Calculated properties

[transition-state theory on r²SCAN+rVV10] amorphous Al2O3 with 7.2×10¹⁴ OH/cm², reaction O-H* + Hf(NMe2)4 → O-Hf(NMe2)3* + HNMe2 (Hf(NMe2)4 = tetrakis(dimethylamido)hafnium) at a full inhibitor layer of (dimethylamino)trimethylsilane (bound by SiMe3(NMe2) + H* → SiC3H9* + C2H7N; 2.7 per nm²), 1.11 nm² cell, gas at 10 Pa (remark: not checked against measurements; one patch of a glass that a learned potential made; the slab has a lower form; with estimated vibrations): Arrhenius parameter E_a for the rate constant from the adsorbed state at 250 °C = 1.95 eV, log10 of the prefactor of the reaction from the adsorbed state in s⁻¹ at 250 °C = 9.9, log10 of the rate constant from the adsorbed state in s⁻¹ at 250 °C = -8.8, lg(k_rev/s⁻¹), T = 250 °C = 8.4, log10 of the reaction probability at 250 °C = -21.3
[transition-state theory on optB88-vdW//r²SCAN+rVV10] amorphous InGaZnO4 with 6.9×10¹⁴ OH/cm², reaction Ru(tmm)(CO)3 → Ru(tmm)(CO)2* + CO (Ru(tmm)(CO)3 = tricarbonyl(trimethylenemethane)ruthenium), 1.16 nm² cell, gas at 10 Pa (remark: r2SCAN+rVV10 missed its lab check on sticking probabilities; one patch of a glass that a learned potential made; the slab has a lower form; with estimated vibrations): Arrhenius parameter E_a for the rate constant from the adsorbed state at 250 °C = 1.50 eV, log10 of the rate constant from the adsorbed state in s⁻¹ at 250 °C = -1.7, lg(k_rev/s⁻¹), T = 250 °C = 9.1, log10 of the reaction probability at 250 °C = -10.8
[transition-state theory on optB88-vdW//r²SCAN+rVV10] clean molybdenum (110) surface, reaction MoO2Br2 → MoO2Br* + Br* at a full inhibitor layer of acetic acid (bound by AcOH → C2H3O* + O* + ½ H2; 3.9 per nm²), less one molecule per cell,, 1.54 nm² cell, gas at 10 Pa (remark: not checked against measurements; an unconfirmed saddle; with estimated vibrations): Arrhenius parameter E_a for the rate constant from the adsorbed state at 400 °C = 0.68 eV, log10 of the rate constant from the adsorbed state in s⁻¹ at 400 °C = 8.1, lg(k_rev/s⁻¹), T = 400 °C = 6.8, log10 of the forward rate per site in s⁻¹ at 400 °C, ignoring the reverse reaction = 4.1
[transition-state theory on r²SCAN+rVV10] native copper oxide modeled as Cu2O(100) with 5.6 bridging OH nm⁻², reaction O-H* + TiCl4 → O-TiCl3* + HCl, 1.43 nm² cell, gas at 10 Pa (remark: this method missed its lab check on sticking probabilities; includes a rearrangement of the surface; with estimated vibrations): Arrhenius parameter E_a for the rate constant from the adsorbed state at 250 °C = 0.50 eV, log10 of the prefactor of the reaction from the adsorbed state in s⁻¹ at 250 °C = 12.3, log10 of the rate constant from the adsorbed state in s⁻¹ at 250 °C = 7.5
[transition-state theory on HSE06-D3(BJ)//r²SCAN+rVV10] a-Si3N4 slab terminated by NH2 (4.3 nm⁻²) and NH (4.3 nm⁻²), reaction [C11H19O2]* + Ru(tmm)(CO)3 → [C11H19O2]Ru(tmm)(CO)2* + CO (Ru(tmm)(CO)3 = tricarbonyl(trimethylenemethane)ruthenium) at a full inhibitor layer of 2,2,6,6-tetramethyl-3,5-heptanedione (enol) (bound by Hthd + NH2* → C11H19O2* + NH3; 1.7 per nm²), 1.16 nm² cell, gas at 10 Pa (remark: not checked against measurements; an unconfirmed saddle; its edge-sharing tetrahedra may be unusually reactive; one patch of a glass that a learned potential made; the slab has a lower form; with estimated vibrations): Arrhenius parameter E_a for the rate constant from the adsorbed state at 250 °C = 2.59 eV, log10 of the rate constant from the adsorbed state in s⁻¹ at 250 °C = -11.5, lg(k_rev/s⁻¹), T = 250 °C = 8.2, log10 of the reaction probability at 250 °C = -25.2
[transition-state theory on ωB97M-V//r²SCAN+rVV10] methylated amorphous SiO2 with 2.8 × 10¹⁴ Si-CH3/cm² and 1.4 × 10¹⁴ OH/cm² (SiOCH model), reaction O-H* + Ru(EtCp)2 → O-Ru(EtCp)* + EtCpH (Ru(EtCp)2 = bis(ethylcyclopentadienyl)ruthenium) at a full inhibitor layer of butanoic acid (bound by nPrCOOH + OH* → C4H7O2* + H2O; 0.7 per nm²), 1.45 nm² cell, gas at 10 Pa (remark: not checked against measurements; one patch of a glass that a learned potential made; the slab may have a lower form; with estimated vibrations): Arrhenius parameter E_a for the rate constant from the adsorbed state at 250 °C = 2.64 eV, log10 of the rate constant from the adsorbed state in s⁻¹ at 250 °C = -12.2, lg(k_rev/s⁻¹), T = 250 °C = 7.1, Arrhenius activation energy for product desorption into the gas phase at 250 °C = 1.26 eV, lg(k_des/s⁻¹) for gaseous product desorption, T = 250 °C = 7.1, log10 of the reaction probability at 250 °C = -24.3
[transition-state theory on r²SCAN+rVV10] bare TiN(100), reaction [C2H3O2]* + Mo(PhEt)2 → [C2H3O2]Mo(PhEt)* + PhEt (Mo(PhEt)2 = bis(ethylbenzene)molybdenum) at a full inhibitor layer of acetic acid (bound by AcOH → C2H3O2* + ½ H2; 5.6 per nm²), 1.78 nm² cell, gas at 10 Pa (remark: not checked against measurements; a spectator ligand has slipped on or left its metal; an unconfirmed saddle; with estimated vibrations): Arrhenius parameter E_a for the rate constant from the adsorbed state at 250 °C = 3.51 eV, log10 of the prefactor of the reaction from the adsorbed state in s⁻¹ at 250 °C = 12.8, log10 of the rate constant from the adsorbed state in s⁻¹ at 250 °C = -21.0, lg(k_rev/s⁻¹), T = 250 °C = -1.9, log10 of the reaction probability at 250 °C = -34.8
[transition-state theory on optB88-vdW//r²SCAN+rVV10] clean ruthenium (0001) surface, reaction Hf(OtBu)4 → C16H35HfO4* + H* (by C-H scission; Hf(OtBu)4 = tetrakis(tert-butoxo)hafnium) at a full inhibitor layer of 3-hexyne (bound by hexyne → C6H9* + ½ H2; 3.2 per nm²), less one molecule per cell,, 1.57 nm² cell, gas at 10 Pa (remark: not checked against measurements; with estimated vibrations): Arrhenius parameter E_a for the rate constant from the adsorbed state at 250 °C = 1.43 eV, log10 of the rate constant from the adsorbed state in s⁻¹ at 250 °C = -2.4, lg(k_rev/s⁻¹), T = 250 °C = 5.6, log10 of the reaction probability at 250 °C = -13.5
[transition-state theory on rev-vdW-DF2//r²SCAN+rVV10] clean platinum (111) surface, reaction MoO2Br2 → MoO2Br* + Br*, 1.07 nm² cell, gas at 10 Pa (remark: this method missed its lab check on sticking probabilities; its electronic state is in doubt; the adsorbed molecule has a nearly broken bond): Arrhenius parameter E_a for the rate constant from the adsorbed state at 250 °C = 0.78 eV, log10 of the rate constant from the adsorbed state in s⁻¹ at 250 °C = 5.2, log10 of the forward rate per site in s⁻¹ at 250 °C, ignoring the reverse reaction = 4.1
[transition-state theory on rev-vdW-DF2//r²SCAN+rVV10] native oxide of tungsten, modeled as amorphous WO3 with 4.1 OH per nm², reaction O-H* + Hf(NMe2)4 → O-Hf(NMe2)3* + HNMe2 (Hf(NMe2)4 = tetrakis(dimethylamido)hafnium) at a full inhibitor layer of acetic acid (bound by AcOH + OH* → C2H3O2* + H2O; 3.4 per nm²), 1.46 nm² cell, gas at 10 Pa (remark: not checked against measurements; from a constrained structure, not a true saddle; may be too low, as electrons probably enter the slab's coarsely sampled conduction band; one patch of a glass that a learned potential made; the true top may be higher; with estimated vibrations): Arrhenius parameter E_a for the rate constant from the adsorbed state at 250 °C = 0.64 eV, log10 of the rate constant from the adsorbed state in s⁻¹ at 250 °C = 7.3, lg(k_rev/s⁻¹), T = 250 °C = 5.2, log10 of the reaction probability at 250 °C = -5.1
[transition-state theory on r²SCAN+rVV10] clean copper (111) surface, reaction [C2H5O]* + Hf(NMe2)4 → NMe2* + [C2H5O]Hf(NMe2)3 (Hf(NMe2)4 = tetrakis(dimethylamido)hafnium) at a full inhibitor layer of ethanol (bound by EtOH → C2H5O* + ½ H2; 4.7 per nm²), less one molecule per cell,, 1.48 nm² cell, gas at 10 Pa (remark: not checked against measurements; from a constrained structure, not a true saddle; the top may be a constrained point on the way into the layer; with estimated vibrations): Arrhenius parameter E_a for the rate constant from the adsorbed state at 250 °C = 0.68 eV, log10 of the prefactor of the reaction from the adsorbed state in s⁻¹ at 250 °C = 13.1, log10 of the rate constant from the adsorbed state in s⁻¹ at 250 °C = 6.6, log10 of the reaction probability at 250 °C = -7.3
[transition-state theory on rev-vdW-DF2//r²SCAN+rVV10] clean tungsten (110) surface, reaction HfCl4 → HfCl3* + Cl* at a full inhibitor layer of pentanenitrile (bound by BuCN → C5H8N* + ½ H2; 2.7 per nm²), 1.48 nm² cell, gas at 10 Pa (remark: not checked against measurements; from a constrained structure, not a true saddle; the top may be a constrained point on the way into the layer; with estimated vibrations): Arrhenius parameter E_a for the rate constant from the adsorbed state at 250 °C = 0.36 eV, log10 of the rate constant from the adsorbed state in s⁻¹ at 250 °C = 8.6, lg(k_rev/s⁻¹), T = 250 °C = 6.8, log10 of the forward rate per site in s⁻¹ at 250 °C, ignoring the reverse reaction = -1.0
[transition-state theory on optB88-vdW//r²SCAN+rVV10] amorphous HfO2 with 6.7×10¹⁴ OH/cm², reaction OH* + iPrOH → OiPr* + H2O (iPrOH = isopropanol), 1.19 nm² cell, gas at 10 Pa (remark: r2SCAN+rVV10 missed its lab check on sticking probabilities; one patch of a glass that a learned potential made): Arrhenius parameter E_a for the rate constant from the adsorbed state at 250 °C = 0.45 eV, log10 of the rate constant from the adsorbed state in s⁻¹ at 250 °C = 8.4, lg(k_rev/s⁻¹), T = 250 °C = 9.9, log10 of the reaction probability at 250 °C = -0.3
[transition-state theory on r²SCAN+rVV10] bare (001) face of TiSi2 in the C54 structure (Strukturbericht notation), reaction Mo(NMe2)4 → C8H23MoN4* + H* (by C-H scission; Mo(NMe2)4 = tetrakis(dimethylamido)molybdenum), 1.57 nm² cell, gas at 10 Pa (remark: this method missed its lab check on sticking probabilities; other bonds change too; the slab has a lower form): Arrhenius parameter E_a for the rate constant from the adsorbed state at 250 °C = 0.61 eV, log10 of the prefactor of the reaction from the adsorbed state in s⁻¹ at 250 °C = 12.3, log10 of the rate constant from the adsorbed state in s⁻¹ at 250 °C = 6.4, lg(k_rev/s⁻¹), T = 250 °C = 11.4, log10 of the reaction probability at 250 °C = 0.0
[transition-state theory on optB88-vdW//r²SCAN+rVV10] Si(110), with one H on each top Si atom, reaction Si-H* + SiH4 → Si-SiH3* + H2, 1.25 nm² cell, gas at 10 Pa (remark: r2SCAN+rVV10 missed its lab check on sticking probabilities; a lower path may exist): Arrhenius parameter E_a for the rate constant from the adsorbed state at 250 °C = 2.55 eV, log10 of the rate constant from the adsorbed state in s⁻¹ at 250 °C = -12.8, lg(k_rev/s⁻¹), T = 250 °C = -15.0, log10 of the reaction probability at 250 °C = -25.2
[transition-state theory on r²SCAN+rVV10] bare NiSi(010) surface, indexed in Pnma with b as the shortest axis, reaction H2 → H* + H*, 1.13 nm² cell, gas at 10 Pa (remark: this method missed its lab check on barriers; the slab has a lower form): Arrhenius parameter E_a for the rate constant from the adsorbed state at 250 °C = 0.36 eV, log10 of the prefactor of the reaction from the adsorbed state in s⁻¹ at 250 °C = 12.9, log10 of the rate constant from the adsorbed state in s⁻¹ at 250 °C = 9.4, lg(k_rev/s⁻¹), T = 250 °C = 11.0, log10 of the reaction probability at 250 °C = -3.3
[transition-state theory on optB88-vdW//r²SCAN+rVV10] amorphous TiO2 with 4.1 OH per nm², reaction [C2H5O]* + MoCl5 → Cl* + [C2H5O]MoCl4 at a full inhibitor layer of ethanol (bound by EtOH + OH* → C2H5O* + H2O; 4.1 per nm²), less one molecule per cell,, 1.46 nm² cell, gas at 10 Pa (remark: not checked against measurements; from a constrained structure, not a true saddle; one patch of a glass that a learned potential made; the products lie above the transition state; with estimated vibrations): Arrhenius parameter E_a for the rate constant from the adsorbed state at 400 °C = 0.50 eV, log10 of the rate constant from the adsorbed state in s⁻¹ at 400 °C = 9.5, log10 of the reaction probability at 400 °C = 0.0
[transition-state theory on optB88-vdW//r²SCAN+rVV10] clean cobalt (0001) surface, reaction AcOH → OAc* + H* (by O-H scission; AcOH = acetic acid), 0.84 nm² cell, gas at 10 Pa (remark: r2SCAN+rVV10 missed its lab check on sticking probabilities): Arrhenius parameter E_a for the rate constant from the adsorbed state at 250 °C = 0.35 eV, log10 of the rate constant from the adsorbed state in s⁻¹ at 250 °C = 9.2, lg(k_rev/s⁻¹), T = 250 °C = 2.6, log10 of the reaction probability at 250 °C = -0.7
[transition-state theory on r²SCAN+rVV10] amorphous Ta2O5 with 4.7×10¹⁴ OH/cm², reaction MoCl5 → MoCl4* + Cl* at a full inhibitor layer of acetylacetone (enol) (bound by Hacac + OH* → C5H7O2* + H2O; 3.1 per nm²), 1.27 nm² cell, gas at 10 Pa (remark: not checked against measurements; from a constrained structure, not a true saddle; one patch of a glass that a learned potential made; other bonds change too; the slab has a lower form; with estimated vibrations): Arrhenius parameter E_a for the rate constant from the adsorbed state at 400 °C = 0.57 eV, log10 of the prefactor of the reaction from the adsorbed state in s⁻¹ at 400 °C = 13.2, log10 of the rate constant from the adsorbed state in s⁻¹ at 400 °C = 9.0, log10 of the forward rate per site in s⁻¹ at 400 °C, ignoring the reverse reaction = 3.1
[transition-state theory on optB88-vdW//r²SCAN+rVV10] wurtzite CoO(0001) with 5.7 bridging OH per nm² (a model of cobalt's native oxide), reaction MoCl5 → MoCl4* + Cl* at a full inhibitor layer of acetic acid (bound by AcOH + OH* → C2H3O2* + H2O; 5.7 per nm²), less one molecule per cell,, 1.40 nm² cell, gas at 10 Pa (remark: not checked against measurements; from a constrained structure, not a true saddle; its electronic state is in doubt; the rate leaves out the wait in a deeper state, so may be far too fast; the top may be a constrained point on the way into the layer; this method nearly closes the oxide's gap; with estimated vibrations): Arrhenius parameter E_a for the rate constant from the adsorbed state at 400 °C = 0.48 eV, log10 of the rate constant from the adsorbed state in s⁻¹ at 400 °C = 9.6, log10 of the reaction probability at 400 °C = 0.0